Computed values

We ran r2SCAN on Y3Cu2Al4 (C2/m) and found that its spectral width of the indefinite-permittivity range is 0.00 eV and its mean imaginary dielectric constant ε₂ due to interband transitions at wavelengths of 800 to 2500 nm is 37.